Computed values

formula  system  functional  remark  lasting energy change (of the relaxed slab holding the F and whatever left it, at rest, over the untouched slab and the free projectile) [eV]
p(2×2)-reconstructed clean Si(100) with buckled dimers  one impact of a neutral 5 eV F atom, incident along the normal, on a line that passes 1.79 Å from Si at the top and 0.84 Å from Si 1.4 Å below the top, slab at 0 K  PBEsol on r2SCAN geometries  not checked against measurements; one trajectory, not a mean  -1.73